Simulation summary

Formula, Space group, System, Theory, Remark, Substitution energy [eV]
SrLaCu2Sb2, P-3m1, "Ca dopant on a La site, substitution level 1/4", PET-MAD-S 1.6 (machine-learned potential), -, 0.33
Ba2SnBiO6, Fm-3m, "Pb dopant on a Bi site, substitution level 1/4", MS-PBEl, doubtful: it includes the strain energy of another functional's geometry, 0.40
Hf5Sn4, P63/mcm, "Bi dopant on a Sn site (8-fold site), substitution level 1/16", PBEsol, -, 0.72
Sc3Ir2CoSn3, P-62m, "Ti substituting for Sc, 1 in 9", PBEsol, -, 0.47
HfVS4, P-3m1, "Bi dopant on a Hf site, substitution level 1/6", LDA, doubtful: it includes the strain energy of another functional's geometry, 5.76
IrNiSi, F-43m, "Zn substituting for Si, 1 in 8", r2SCAN+SOC, doubtful, 2.80
Ti5Ru6Zn, C2/m, "Mn dopant on a Ti site (site 2 of 3), substitution level 1/10", PET-OMat-S (machine-learned potential), -, 1.70
La2ScPt2, P4/mbm, "Co dopant on a Pt site, substitution level 1/12", PBEsol, -, 2.17